Calculated properties

Calculations on WSSe on PtSe2 with r²SCAN+rVV10 with HSE06 band edges yield a ΔEc (WSSe relative to PtSe2) of 0.725 eV.
With r²SCAN+rVV10 with HSE06 band edges, we obtain for a TiNBr/HfSeS heterobilayer a ΔEc (TiNBr relative to HfSeS) of -0.620 eV.
Calculations on a ZrS2/WSi2N4 heterobilayer with r²SCAN+rVV10 with HSE06 band edges (remark: unreliable, as it has next to no gap) yield a ΔEc (ZrS2 relative to WSi2N4) of -2.09 eV.
Calculations on a MoS2/WTeS heterobilayer with r²SCAN+rVV10 with HSE06 band edges yield a ΔEc (MoS2 relative to WTeS) of 0.219 eV.
Calculations on ZrS2 on WSTe with r²SCAN+rVV10 with HSE06 band edges (remark: unreliable, as it has next to no gap) yield a ΔEc (ZrS2 relative to WSTe) of -1.44 eV.
With r²SCAN+rVV10 with HSE06 band edges, we obtain for a PtSeTe/MoSSe heterobilayer a ΔEc (PtSeTe relative to MoSSe) of -0.0955 eV.
With r²SCAN+rVV10 with HSE06 band edges, we obtain for an In2Se3-tet/PtSe2 heterobilayer a ΔEc (In2Se3-tet relative to PtSe2) of 0.101 eV.
With r²SCAN+rVV10 with HSE06 band edges, we obtain for a Mo0.75W0.25Te2/MoSe2 heterobilayer a ΔEc (Mo0.75W0.25Te2 relative to MoSe2) of 0.101 eV.
Calculations on a BiBrTe/HfNBr heterobilayer with r²SCAN+rVV10 with HSE06 band edges yield a ΔEc (BiBrTe relative to HfNBr) of -0.470 eV.
Calculations on a HfS2/SiH heterobilayer with r²SCAN+rVV10 with HSE06 band edges yield a ΔEc (HfS2 relative to SiH) of -2.25 eV.
Calculations on a ZrSSe/WSi2N4 heterobilayer with r²SCAN+rVV10 with HSE06 band edges yield a ΔEc (ZrSSe relative to WSi2N4) of -2.00 eV.
Calculations on an In2Se3-down/GaS heterobilayer with r²SCAN+rVV10 with HSE06 band edges yield a ΔEc (In2Se3-down relative to GaS) of -0.460 eV.
Calculations on a ZrS2/PtTeS heterobilayer with r²SCAN+rVV10 with HSE06 band edges yield a ΔEc (ZrS2 relative to PtTeS) of 0.254 eV.
With r²SCAN+rVV10 with HSE06 band edges, we obtain for a WSe2/ZrSe2 heterobilayer a ΔEc (WSe2 relative to ZrSe2) of 1.35 eV.
Calculations on a PtSTe/MoSTe heterobilayer with r²SCAN+rVV10 with HSE06 band edges yield a ΔEc (PtSTe relative to MoSTe) of -0.378 eV.
Calculations on an InSe/PdSe2 heterobilayer with r²SCAN+rVV10 with HSE06 band edges yield a ΔEc (InSe relative to PdSe2) of -0.385 eV.
With r²SCAN+rVV10 with HSE06 band edges, we obtain for a ZrSeS/ZrS2 heterobilayer a ΔEc (ZrSeS relative to ZrS2) of 0.139 eV.
Calculations on a ZrS2/MoSSe heterobilayer with r²SCAN+rVV10 with HSE06 band edges yield a ΔEc (ZrS2 relative to MoSSe) of -1.31 eV.
With r²SCAN+rVV10 with HSE06 band edges, we obtain for MoSe2 on MoTe2 a ΔEc (MoSe2 relative to MoTe2) of -0.0442 eV.
Calculations on a CdI2/MoO3 heterobilayer with r²SCAN+rVV10 with HSE06 band edges (remark: unreliable, as it has next to no gap) yield a ΔEc (CdI2 relative to MoO3) of 2.64 eV.
With r²SCAN+rVV10 with HSE06 band edges, we obtain for ZnPS3 on ZrS2 a ΔEc (ZnPS3 relative to ZrS2) of 1.69 eV.
With r²SCAN+rVV10 with HSE06 band edges, we obtain for a TeO2/PtO2 heterobilayer a ΔEc (TeO2 relative to PtO2) of 1.78 eV.
With r²SCAN+rVV10 with HSE06 band edges, we obtain for a ZrSeS/MoSe2 heterobilayer a ΔEc (ZrSeS relative to MoSe2) of -1.02 eV.
Calculations on a ZrS2/MoTeSe heterobilayer with r²SCAN+rVV10 with HSE06 band edges yield a ΔEc (ZrS2 relative to MoTeSe) of -0.745 eV.
With r²SCAN+rVV10 with HSE06 band edges, we obtain for a Mo0.75W0.25Se2/MoSeS heterobilayer a ΔEc (Mo0.75W0.25Se2 relative to MoSeS) of 0.577 eV.
With r²SCAN+rVV10 with HSE06 band edges, we obtain for a SiH/PbI2 heterobilayer a ΔEc (SiH relative to PbI2) of 1.60 eV.
Calculations on PtTe2 on PtSSe with r²SCAN+rVV10 with HSE06 band edges yield a ΔEc (PtTe2 relative to PtSSe) of -0.0635 eV.
Calculations on a CdI2/HfSSe heterobilayer with r²SCAN+rVV10 with HSE06 band edges yield a ΔEc (CdI2 relative to HfSSe) of 1.22 eV.
With r²SCAN+rVV10 with HSE06 band edges, we obtain for PtTeSe on PtTe2 (remark: unreliable, as it has next to no gap) a ΔEc (PtTeSe relative to PtTe2) of -0.316 eV.
Calculations on a PdSe2/MoSSe heterobilayer with r²SCAN+rVV10 with HSE06 band edges yield a ΔEc (PdSe2 relative to MoSSe) of -0.0487 eV.
Calculations on a CdI2/PtTeSe heterobilayer with r²SCAN+rVV10 with HSE06 band edges yield a ΔEc (CdI2 relative to PtTeSe) of 0.920 eV.
With r²SCAN+rVV10 with HSE06 band edges, we obtain for TeO2 on ZrNBr a ΔEc (TeO2 relative to ZrNBr) of 1.48 eV.